With r2SCAN meta-GGA, we obtain for GeSc4SnTe8 (C222) an energy relative to the composition-weighted average of GeSc2Te4 and SnSc2Te4 in their I-4m2 forms of -1.866 meV per atom.